Task: estimate the r2SCAN meta-GGA result for Nb3WO6 (R3).
Answer: density of states within about 0.2 eV of the Fermi level 0.656 states/eV per atom